Relaxed structures from a DFT study of Nb on Mo's site at the ⟨100⟩ edge dislocation in Mo (Im-3m)

They can include metastable forms and reference structures, such as a clean host or a free molecule. Learned potentials proposed many of the starting structures, and made any amorphous part.

The defect in the dipole's cell (Mo587Nb), relaxed in PBEsol with the first 382 atoms held:
588
Lattice="33.1361 0 0 0.0801 30.9729 2.2131 0 0 8.8525" pbc="T T T"
Mo 2.434 0.115 2.214
Mo 15.677 0.063 2.215
Mo 5.752 0.269 2.214
Mo 12.323 0.321 2.215
Mo 9.05 0.395 2.215
Mo 23.997 1.814 2.214
Mo 20.755 1.873 2.214
Mo 27.247 1.895 2.215
Mo 30.522 2.029 2.214
Mo 17.471 2.063 2.214
Mo 0.67 2.172 2.214
Mo 3.99 2.324 2.214
Mo 14.122 2.3 2.215
Mo 7.349 2.524 2.214
Mo 10.694 2.629 2.215
Mo 22.416 4.029 2.215
Mo 25.617 4.036 2.215
Mo 19.206 4.133 2.215
Mo 28.83 4.128 2.214
Mo 15.973 4.303 2.215
Mo 32.056 4.253 2.214
Mo 2.166 4.386 2.214
Mo 5.458 4.538 2.214
Mo 12.685 4.525 2.216
Mo 8.857 4.796 2.215
Mo 24.039 6.228 2.215
Mo 20.884 6.273 2.215
Mo 27.196 6.273 2.215
Mo 17.724 6.394 2.215
Mo 30.359 6.372 2.214
Mo 0.39 6.494 2.215
Mo 3.573 6.622 2.215
Mo 11.289 6.626 2.218
Mo 14.548 6.554 2.215
Mo 6.757 6.777 2.215
Mo 19.416 8.543 2.215
Mo 22.511 8.459 2.215
Mo 25.614 8.457 2.215
Mo 28.721 8.528 2.214
Mo 31.82 8.642 2.214
Mo 16.344 8.687 2.215
Mo 1.76 8.773 2.214
Mo 13.34 8.846 2.216
Mo 4.787 8.926 2.214
Mo 7.712 9.121 2.216
Mo 10.466 9.086 2.216
Mo 21.018 10.728 2.215
Mo 24.078 10.677 2.214
Mo 27.144 10.715 2.214
Mo 30.202 10.817 2.214
Mo 17.98 10.856 2.215
Mo 0.104 10.951 2.214
Mo 14.979 11.032 2.215
Mo 3.113 11.105 2.214
Mo 12.019 11.245 2.215
Mo 6.087 11.284 2.215
Mo 9.059 11.44 2.216
Mo 31.664 13.139 2.214
Mo 16.539 13.212 2.215
Mo 1.531 13.295 2.214
Mo 13.554 13.409 2.215
Mo 4.524 13.46 2.214
Mo 7.526 13.598 2.215
Mo 10.556 13.59 2.215
Mo 33.128 15.487 2.214
Mo 2.993 15.645 2.214
Mo 15.066 15.583 2.214
Mo 6.005 15.781 2.215
Mo 9.036 15.83 2.215
Mo 12.066 15.757 2.214
Mo 1.456 17.835 2.215
Mo 13.58 17.935 2.214
Mo 4.477 17.969 2.215
Mo 10.555 18.044 2.214
Mo 7.514 18.054 2.215
Mo 2.918 20.157 2.215
Mo 12.102 20.246 2.214
Mo 5.977 20.26 2.215
Mo 9.043 20.297 2.214
Mo 4.4 22.446 2.214
Mo 7.506 22.517 2.214
Mo 10.61 22.515 2.213
Mo 2.761 24.602 2.214
Mo 5.925 24.702 2.214
Mo 9.081 24.747 2.214
Mo 12.236 24.702 2.214
Mo 1.064 26.721 2.214
Mo 4.29 26.847 2.214
Mo 13.915 26.841 2.214
Mo 7.504 26.938 2.214
Mo 10.705 26.945 2.214
Mo 32.45 28.802 2.214
Mo 2.599 28.945 2.214
Mo 15.65 28.911 2.214
Mo 5.874 29.08 2.214
Mo 12.366 29.101 2.214
Mo 9.124 29.161 2.214
Mo 17.444 30.911 2.214
Mo 30.687 30.859 2.214
Mo 0.778 0.038 4.427
Mo 4.091 0.192 4.427
Mo 13.983 0.196 4.428
Mo 7.407 0.346 4.428
Mo 10.68 0.395 4.428
Mo 22.375 1.824 4.427
Mo 25.617 1.842 4.427
Mo 19.115 1.961 4.427
Mo 28.881 1.958 4.428
Mo 32.161 2.1 4.427
Mo 2.322 2.247 4.427
Mo 15.801 2.174 4.428
Mo 5.661 2.414 4.427
Mo 12.339 2.514 4.428
Mo 9 2.595 4.428
Mo 24.013 4.018 4.428
Mo 20.811 4.069 4.428
Mo 27.222 4.077 4.428
Mo 17.583 4.215 4.428
Mo 30.44 4.188 4.428
Mo 0.538 4.319 4.428
Mo 14.342 4.405 4.428
Mo 3.791 4.456 4.427
Mo 7.144 4.661 4.428
Mo 10.455 4.899 4.429
Mo 22.459 6.238 4.428
Mo 25.615 6.241 4.428
Mo 19.301 6.326 4.428
Mo 28.774 6.317 4.427
Mo 31.938 6.432 4.428
Mo 16.128 6.475 4.428
Mo 1.97 6.557 4.427
Mo 12.932 6.615 4.43
Mo 5.148 6.69 4.428
Mo 8.415 6.878 4.427
Mo 24.06 8.447 4.428
Mo 20.96 8.493 4.428
Mo 27.167 8.486 4.428
Mo 17.872 8.609 4.428
Mo 30.271 8.582 4.427
Mo 0.225 8.705 4.427
Mo 3.281 8.844 4.428
Mo 14.824 8.769 4.429
Mo 11.86 8.926 4.429
Mo 6.259 9.002 4.428
Mo 9.098 9.301 4.43
Mo 22.546 10.692 4.428
Mo 25.611 10.685 4.427
Mo 19.496 10.786 4.428
Mo 28.675 10.76 4.427
Mo 16.474 10.94 4.428
Mo 31.725 10.88 4.427
Mo 1.613 11.026 4.427
Mo 13.495 11.123 4.428
Mo 4.602 11.191 4.428
Mo 7.555 11.398 4.428
Mo 10.557 11.389 4.429
Mo 0.031 13.216 4.427
Mo 15.046 13.31 4.428
Mo 3.028 13.378 4.427
Mo 6.022 13.54 4.428
Mo 12.062 13.508 4.428
Mo 9.043 13.622 4.428
Mo 1.492 15.567 4.427
Mo 4.498 15.715 4.428
Mo 13.567 15.676 4.427
Mo 7.518 15.821 4.428
Mo 10.553 15.811 4.428
Mo 2.965 17.906 4.428
Mo 5.994 18.022 4.428
Mo 12.071 18.002 4.427
Mo 9.035 18.062 4.428
Mo 4.446 20.214 4.428
Mo 7.51 20.289 4.427
Mo 10.575 20.283 4.427
Mo 2.85 22.392 4.428
Mo 5.954 22.488 4.427
Mo 9.06 22.527 4.427
Mo 12.161 22.481 4.427
Mo 4.346 24.657 4.427
Mo 7.506 24.734 4.427
Mo 10.661 24.736 4.427
Mo 2.68 26.786 4.427
Mo 5.898 26.898 4.427
Mo 12.31 26.905 4.427
Mo 9.107 26.956 4.427
Mo 0.96 28.874 4.427
Mo 4.24 29.016 4.427
Mo 14.005 29.014 4.428
Mo 7.503 29.132 4.427
Mo 10.745 29.151 4.428
Mo 32.342 30.936 4.427
Mo 2.434 0.115 6.641
Mo 15.677 0.063 6.641
Mo 5.753 0.269 6.64
Mo 12.323 0.321 6.641
Mo 9.05 0.395 6.641
Mo 23.997 1.814 6.641
Mo 20.755 1.873 6.64
Mo 27.247 1.895 6.641
Mo 30.522 2.029 6.641
Mo 17.471 2.063 6.641
Mo 0.67 2.172 6.641
Mo 3.99 2.324 6.64
Mo 14.122 2.3 6.641
Mo 7.349 2.524 6.641
Mo 10.694 2.629 6.641
Mo 22.416 4.029 6.641
Mo 25.617 4.036 6.641
Mo 19.206 4.133 6.641
Mo 28.83 4.128 6.641
Mo 15.973 4.303 6.641
Mo 32.056 4.253 6.641
Mo 2.166 4.386 6.641
Mo 5.458 4.538 6.64
Mo 12.685 4.525 6.642
Mo 8.857 4.797 6.641
Mo 24.039 6.228 6.641
Mo 20.884 6.273 6.641
Mo 27.196 6.273 6.641
Mo 17.724 6.394 6.641
Mo 30.359 6.372 6.64
Mo 0.39 6.494 6.641
Mo 3.573 6.622 6.641
Mo 11.289 6.626 6.643
Mo 14.548 6.554 6.642
Mo 6.757 6.777 6.641
Mo 19.416 8.543 6.641
Mo 22.511 8.459 6.641
Mo 25.614 8.457 6.641
Mo 28.721 8.528 6.641
Mo 31.82 8.642 6.64
Mo 16.344 8.687 6.642
Mo 1.76 8.773 6.64
Mo 13.34 8.846 6.643
Mo 4.787 8.926 6.641
Mo 7.712 9.121 6.642
Mo 10.466 9.086 6.643
Mo 21.018 10.728 6.641
Mo 24.078 10.677 6.641
Mo 27.144 10.715 6.64
Mo 30.202 10.817 6.64
Mo 17.98 10.856 6.641
Mo 0.104 10.951 6.64
Mo 14.979 11.032 6.641
Mo 3.113 11.105 6.64
Mo 12.019 11.245 6.641
Mo 6.087 11.284 6.641
Mo 9.059 11.44 6.642
Mo 31.664 13.139 6.64
Mo 16.539 13.212 6.641
Mo 1.531 13.295 6.64
Mo 13.554 13.409 6.641
Mo 4.524 13.46 6.64
Mo 7.526 13.598 6.641
Mo 10.556 13.59 6.641
Mo 33.128 15.487 6.64
Mo 2.993 15.645 6.641
Mo 15.066 15.583 6.64
Mo 6.005 15.781 6.641
Mo 9.036 15.83 6.641
Mo 12.066 15.757 6.641
Mo 1.456 17.835 6.641
Mo 13.58 17.935 6.64
Mo 4.477 17.969 6.641
Mo 10.555 18.044 6.64
Mo 7.514 18.054 6.641
Mo 2.918 20.157 6.641
Mo 12.102 20.246 6.64
Mo 5.977 20.26 6.641
Mo 9.043 20.297 6.64
Mo 4.4 22.446 6.641
Mo 7.506 22.517 6.64
Mo 10.61 22.515 6.64
Mo 2.761 24.602 6.641
Mo 5.925 24.702 6.64
Mo 9.081 24.747 6.64
Mo 12.236 24.702 6.64
Mo 1.064 26.721 6.64
Mo 4.29 26.847 6.64
Mo 13.915 26.841 6.64
Mo 7.504 26.938 6.64
Mo 10.705 26.945 6.64
Mo 32.45 28.802 6.641
Mo 2.599 28.945 6.64
Mo 15.65 28.911 6.64
Mo 5.874 29.08 6.64
Mo 12.366 29.101 6.641
Mo 9.124 29.161 6.64
Mo 17.444 30.911 6.64
Mo 30.687 30.859 6.641
Mo 0.778 0.038 8.854
Mo 4.091 0.192 8.854
Mo 13.983 0.196 8.854
Mo 7.407 0.346 8.854
Mo 10.68 0.395 8.855
Mo 22.375 1.824 8.854
Mo 25.617 1.842 8.854
Mo 19.115 1.961 8.854
Mo 28.881 1.958 8.855
Mo 32.161 2.1 8.854
Mo 2.322 2.247 8.854
Mo 15.801 2.174 8.855
Mo 5.661 2.414 8.854
Mo 12.339 2.514 8.855
Mo 9 2.595 8.855
Mo 24.013 4.018 8.855
Mo 20.811 4.069 8.854
Mo 27.222 4.077 8.854
Mo 17.583 4.215 8.854
Mo 30.44 4.188 8.854
Mo 0.538 4.319 8.854
Mo 14.341 4.405 8.855
Mo 3.791 4.456 8.854
Mo 7.144 4.661 8.855
Mo 10.456 4.897 8.856
Mo 22.459 6.238 8.855
Mo 25.615 6.241 8.855
Mo 19.301 6.326 8.855
Mo 28.774 6.317 8.854
Mo 31.938 6.432 8.855
Mo 16.128 6.475 8.855
Mo 1.97 6.557 8.854
Mo 12.932 6.615 8.857
Mo 5.148 6.69 8.855
Mo 8.415 6.878 8.854
Mo 24.06 8.447 8.855
Mo 20.96 8.493 8.855
Mo 27.167 8.486 8.854
Mo 17.872 8.609 8.855
Mo 30.271 8.582 8.854
Mo 0.225 8.705 8.854
Mo 3.281 8.844 8.854
Mo 14.824 8.769 8.856
Mo 11.86 8.926 8.856
Mo 6.259 9.002 8.855
Mo 9.098 9.301 8.856
Mo 22.546 10.692 8.854
Mo 25.611 10.685 8.854
Mo 19.496 10.786 8.855
Mo 28.675 10.76 8.854
Mo 16.474 10.94 8.855
Mo 31.725 10.88 8.854
Mo 1.613 11.026 8.854
Mo 13.495 11.123 8.855
Mo 4.602 11.192 8.854
Mo 7.555 11.398 8.854
Mo 10.557 11.389 8.855
Mo 0.031 13.216 8.854
Mo 15.046 13.31 8.855
Mo 3.028 13.378 8.854
Mo 6.022 13.54 8.855
Mo 12.062 13.508 8.855
Mo 9.043 13.622 8.855
Mo 1.492 15.567 8.854
Mo 4.498 15.715 8.855
Mo 13.567 15.676 8.854
Mo 7.518 15.821 8.855
Mo 10.553 15.811 8.854
Mo 2.965 17.906 8.854
Mo 5.994 18.022 8.855
Mo 12.071 18.002 8.854
Mo 9.035 18.062 8.854
Mo 4.446 20.214 8.854
Mo 7.51 20.289 8.854
Mo 10.575 20.283 8.854
Mo 2.85 22.392 8.854
Mo 5.954 22.488 8.854
Mo 9.06 22.527 8.854
Mo 12.161 22.481 8.854
Mo 4.346 24.657 8.854
Mo 7.506 24.734 8.854
Mo 10.661 24.736 8.853
Mo 2.68 26.786 8.854
Mo 5.898 26.898 8.854
Mo 12.31 26.905 8.854
Mo 9.107 26.956 8.854
Mo 0.96 28.874 8.854
Mo 4.24 29.016 8.854
Mo 14.005 29.014 8.854
Mo 7.503 29.132 8.854
Mo 10.745 29.151 8.854
Mo 32.342 30.936 8.854
Mo 22.57 12.927 2.214
Mo 25.61 12.924 2.213
Mo 19.542 13.031 2.215
Mo 28.645 13.008 2.214
Mo 24.091 15.146 2.213
Mo 21.06 15.207 2.213
Mo 27.116 15.207 2.212
Mo 30.126 15.335 2.214
Mo 18.055 15.377 2.214
Mo 22.571 17.374 2.213
Mo 25.594 17.393 2.216
Mo 19.56 17.535 2.213
Mo 28.592 17.527 2.213
Mo 31.587 17.682 2.215
Mo 16.576 17.752 2.214
Mo 24.068 19.557 2.208
Mo 21.08 19.664 2.216
Mo 27.028 19.716 2.214
Mo 18.126 19.92 2.214
Mo 30.002 19.876 2.214
Mo 33.014 20.023 2.215
Mo 15.133 20.115 2.214
Mo 22.609 21.769 2.241
Mo 25.401 21.909 2.227
Mo 19.75 22.091 2.212
Mo 28.331 22.065 2.211
Mo 31.357 22.202 2.214
Mo 1.301 22.33 2.215
Mo 16.761 22.283 2.214
Mo 13.702 22.433 2.214
Mo 21.816 24.181 2.199
Mo 26.353 24.255 2.215
Mo 18.575 24.408 2.213
Mo 29.559 24.354 2.214
Mo 32.733 24.478 2.215
Mo 15.4 24.583 2.213
Mo 23.885 26.073 2.206
Mo 20.524 26.403 2.215
Mo 27.716 26.448 2.219
Mo 30.964 26.589 2.215
Mo 17.173 26.665 2.214
Mo 22.384 28.411 2.215
Mo 25.718 28.4 2.214
Mo 19.021 28.666 2.214
Mo 29.146 28.659 2.218
Mo 24.071 30.569 2.214
Mo 20.789 30.681 2.214
Mo 27.355 30.696 2.217
Mo 24.09 12.913 4.427
Mo 21.054 12.968 4.428
Mo 27.128 12.959 4.427
Mo 18.036 13.112 4.428
Mo 30.155 13.071 4.427
Mo 22.574 15.16 4.427
Mo 25.607 15.16 4.427
Mo 19.555 15.281 4.428
Mo 28.623 15.268 4.427
Mo 31.627 15.41 4.427
Mo 16.559 15.48 4.427
Mo 21.058 17.44 4.426
Mo 24.082 17.358 4.427
Mo 27.096 17.452 4.427
Mo 18.068 17.643 4.427
Mo 30.09 17.604 4.428
Mo 33.088 17.759 4.428
Mo 15.081 17.852 4.427
Mo 22.57 19.556 4.426
Mo 25.553 19.61 4.427
Mo 19.61 19.809 4.427
Mo 28.511 19.795 4.427
Mo 16.636 20.026 4.427
Mo 31.503 19.952 4.428
Mo 1.394 20.093 4.428
Mo 13.62 20.188 4.427
Mo 24.006 21.755 4.426
Mo 21.226 21.961 4.426
Mo 26.85 21.997 4.427
Mo 29.83 22.134 4.427
Mo 18.279 22.184 4.426
Mo 32.893 22.268 4.428
Mo 15.241 22.366 4.427
Mo 24.68 24.234 4.426
Mo 20.185 24.294 4.425
Mo 27.969 24.294 4.427
Mo 31.152 24.417 4.428
Mo 1.183 24.54 4.427
Mo 17.002 24.499 4.427
Mo 13.822 24.651 4.427
Mo 22.291 26.218 4.426
Mo 26.033 26.348 4.427
Mo 29.351 26.524 4.427
Mo 18.845 26.551 4.426
Mo 32.591 26.654 4.427
Mo 15.548 26.76 4.427
Mo 24.078 28.335 4.427
Mo 20.729 28.519 4.426
Mo 27.465 28.562 4.428
Mo 30.807 28.732 4.428
Mo 17.336 28.792 4.427
Mo 22.44 30.601 4.427
Mo 25.706 30.606 4.427
Mo 19.124 30.789 4.427
Mo 29.021 30.783 4.428
Mo 22.57 12.927 6.641
Mo 25.61 12.924 6.641
Mo 19.542 13.031 6.641
Mo 28.645 13.008 6.64
Mo 24.091 15.146 6.64
Mo 21.06 15.207 6.641
Mo 27.116 15.207 6.641
Mo 30.126 15.335 6.64
Mo 18.055 15.377 6.64
Mo 22.571 17.374 6.64
Mo 25.594 17.393 6.638
Mo 19.56 17.535 6.64
Mo 28.592 17.526 6.642
Mo 31.587 17.682 6.641
Mo 16.576 17.752 6.64
Mo 24.068 19.557 6.645
Mo 21.08 19.664 6.637
Mo 27.028 19.716 6.639
Mo 18.125 19.921 6.639
Mo 30.002 19.876 6.641
Mo 33.014 20.023 6.641
Mo 15.132 20.115 6.639
Mo 22.609 21.768 6.611
Mo 25.401 21.909 6.625
Mo 19.75 22.091 6.639
Mo 28.331 22.065 6.642
Mo 31.357 22.202 6.641
Mo 1.301 22.33 6.64
Mo 16.761 22.283 6.639
Mo 13.702 22.433 6.64
Mo 26.354 24.255 6.639
Mo 18.575 24.408 6.639
Mo 29.559 24.354 6.64
Mo 32.733 24.478 6.64
Mo 15.399 24.583 6.639
Mo 23.884 26.072 6.649
Mo 20.524 26.403 6.638
Mo 27.716 26.448 6.636
Mo 30.964 26.589 6.64
Mo 17.173 26.665 6.64
Mo 22.384 28.412 6.639
Mo 25.718 28.4 6.641
Mo 19.021 28.666 6.639
Mo 29.146 28.659 6.638
Mo 24.071 30.57 6.641
Mo 20.789 30.681 6.639
Mo 27.355 30.696 6.639
Mo 21.816 24.181 6.651
Mo 24.09 12.914 8.853
Mo 21.054 12.968 8.854
Mo 27.129 12.958 8.853
Mo 18.036 13.112 8.854
Mo 30.155 13.071 8.853
Mo 22.574 15.161 8.854
Mo 25.607 15.163 8.853
Mo 19.555 15.281 8.854
Mo 28.624 15.267 8.853
Mo 31.628 15.41 8.854
Mo 16.559 15.48 8.854
Mo 21.061 17.446 8.853
Mo 24.082 17.361 8.853
Mo 27.091 17.46 8.853
Mo 18.069 17.642 8.853
Mo 30.087 17.604 8.854
Mo 33.087 17.759 8.854
Mo 15.081 17.852 8.853
Mo 22.569 19.573 8.853
Mo 25.551 19.619 8.853
Mo 19.605 19.804 8.853
Mo 28.514 19.796 8.854
Mo 16.634 20.026 8.853
Mo 31.504 19.951 8.854
Mo 1.395 20.093 8.854
Mo 13.62 20.188 8.853
Mo 21.199 21.944 8.852
Nb 23.969 21.86 8.852
Mo 26.849 22.002 8.853
Mo 29.832 22.134 8.854
Mo 18.271 22.184 8.852
Mo 32.894 22.268 8.854
Mo 15.238 22.365 8.853
Mo 20.178 24.293 8.852
Mo 27.984 24.295 8.853
Mo 24.712 24.371 8.851
Mo 31.154 24.417 8.854
Mo 1.184 24.54 8.853
Mo 17.001 24.498 8.853
Mo 13.822 24.651 8.853
Mo 22.249 26.235 8.852
Mo 26.095 26.383 8.854
Mo 29.358 26.527 8.854
Mo 18.841 26.552 8.853
Mo 32.592 26.654 8.854
Mo 15.547 26.76 8.853
Mo 24.077 28.334 8.853
Mo 20.721 28.523 8.853
Mo 27.497 28.581 8.854
Mo 30.81 28.732 8.854
Mo 17.335 28.793 8.853
Mo 22.439 30.6 8.854
Mo 25.707 30.606 8.854
Mo 19.122 30.79 8.853
Mo 29.025 30.785 8.854
